Simulation summary

r2SCAN with HSE06 band edges run on Cu2HgSiS4 (Pmn21), Si vacancy (remark: further charges may be stable) finished: number of singly occupied orbitals in the +2 charge state = 0.00, number of singly occupied orbitals in the 0 charge state = 0.00, number of singly occupied orbitals in the -2 charge state = 2
HSE run on In2(CN2)3 (01-12) surface (R-3c), outermost layer N, subsurface C, from the bulk band edges finished: ionization potential (IP) = 7.26 eV
r²SCAN run on molybdic anhydride (111) surface (Cmcm), outermost layer a half-occupied layer of O, subsurface O and O, from the bulk band edges finished: electron affinity (EA) = 6.34 eV [measured: MoO3 (Pnma): electron affinity 6.4 eV]
r²SCAN run on 211 MAX phase chromium aluminium carbide, V at infinite dilution (remark: it replaces Cr) finished: dissolution energy at saturation = 0.43 eV, change in volume on solute incorporation = 1.3 Å³ per solute atom, solute magnetic moment = 0.3 μ_B
r2SCAN+U run on ZnNiPdF6 (10-10) surface (P-31c), outermost layer ZnF2 (out of ZnNiF4), subsurface NiF2 (out of ZnNiF4) and Pd2F4 finished: sphere-integrated magnetic moment of the topmost nickel atoms = 1.74 μ_B, sphere-integrated magnetic moment of the topmost palladium atoms = 0.00 μ_B
r2SCAN+rVV10 run on hafnium pentatelluride (Cmcm), Al at infinite dilution (remark: it replaces Hf; with a chemical potential of -3.02 eV for the replaced atom) finished: solution enthalpy referenced to the pure solute element = 0.13 eV
HSE run on Tm6ReO12 (21-34) surface (R-3), outermost layer Tm6ReO12, subsurface Tm6ReO12, from the bulk band edges (remark: 4f levels left out) finished: electron affinity (EA) = 3.40 eV
r²SCAN run on YTi2O5 (021) surface (Pmmn), outermost layer O (out of TiO), subsurface O, Ti (out of TiO) and O finished: WF = 4.72 eV
r²SCAN run on diamond-cubic carbon, diffusion of interstitial Be, +2 charge state finished: migration barrier for 3D diffusion = 1.35 eV
r2SCAN+rVV10 with HSE06 band edges run on CsHoCdTe3 (Cmcm), Zr-for-Ho substitution (Zr_Ho), Δμ at the growth limit of lowest defect ΔHf finished: defect formation energy at mid-gap = 0.52 eV
r2SCAN with HSE06 band edges run on Sr2CaO3 (P-3m1), N-for-O substitution (N_O), Wyckoff 2d, x = 1/3, y = 2/3, z = 0.85 finished: trap level Et − Ev (0/−) = 2.54 eV, trap depth Ec − Et (0/−) = 2.33 eV
HSE run on rhombohedral lanthanum aluminium oxide, Sr–vacancy defect pair (Sr_La–V_La) (remark: Sr_La–v_La(-2) has rearranged away from the named sites; the host may rearrange around Sr_La–v_La(-2)) finished: total magnetic moment in charge state -2 = 0 μ_B
r2SCAN with HSE06 band edges run on Ba3(BO3)P (P63/mmc), O vacancy (remark: further charges may be stable) finished: trap level Et − Ev (2+/+) = 0.12 eV, trap depth Ec − Et (2+/+) = 2.15 eV, trap level Et − Ev (+/0) = 0.85 eV, trap depth Ec − Et (+/0) = 1.42 eV
r²SCAN run on HfNbC2 (R-3m) finished: formation energy per atom = -0.88 eV/atom
r2SCAN+rVV10 run on TaRuTe4 (Pmn2_1) finished: formation energy per atom = -0.39 eV/atom
r2SCAN+rVV10 with HSE06 band edges run on Sb2OTe2 (C2/m), O monovacancy (V_O), Δμ at the growth limit of lowest defect ΔHf (remark: further charges may be stable) finished: defect formation energy at mid-gap = 0.69 eV
r2SCAN with HSE06 band edges run on zircon (ZrSiO4), Gd-for-Zr substitution (Gd_Zr) (remark: further charges may be stable; 4f levels left out) finished: trap level Et − Ev (0/−) = 0.80 eV, trap depth Ec − Et (0/−) = 5.64 eV
r2SCAN+U run on MgMnGe2O6 (C2/c), (001) surface, ending in 2 O over O, from the bulk band edges finished: electron affinity (EA) = 4.17 eV
r²SCAN run on CuAlxSc1−xO2 (x = 0.633) (R-3m), random mixed crystal finished: mean separation between nearest-neighbor aluminum and oxygen atoms = 1.93 Å, mean separation between nearest-neighbor scandium and oxygen atoms = 2.09 Å
r2SCAN+rVV10 with HSE06 band edges run on 1T-PtS2 (P-3m1), As on S's site, in the growth that favours it most finished: defect formation energy at mid-gap = 0.82 eV
r²SCAN run on wurtzite aluminium nitride, S–N defect pair (S_N–N_i) (remark: the host may rearrange around S_N–N_i(+2)) finished: binding energy Eb (energy released on pairing) for (S_N–N_i)^2+ from S_N^+ + N_i^+ = -1.37 eV
r²SCAN run on Bi2ZnZrO6 (R3), self-trapped hole (STH) finished: polaron stabilization energy = 0.51 eV, Et − Ev = 1.24 eV, energy cost of the lattice distortion = 0.73 eV
HSE run on AgCuZrTe3 (C2/m), (100) surface, ending in Cu over Te, from the bulk band edges finished: ionization potential (IP) = 4.97 eV
r2SCAN+rVV10 run on Cs2DyCl5 (100) surface (Pnma), outermost layer 2 Cl, subsurface Cs, Cl, Dy and Cs finished: outward shift δz of outer Cl atoms with respect to mid-slab = -0.10 Å